DFT results

DFT-r2SCAN predicts that ScZrMnNi3 (R3m) has a mean atomic volume of 14.2 Å^3/atom.
r²SCAN+U gives tetragonal perovskite SrHfO3 a mean atomic volume of 13.7 Å^3/atom.
DFT-r2SCAN predicts that Li6Ge2O7 (C2/c) has a mean atomic volume of 8.5 Å^3/atom.
DFT-PBE predicts that TiMo2N3 (P63/mmc) has a mean atomic volume of 10.0 Å^3/atom.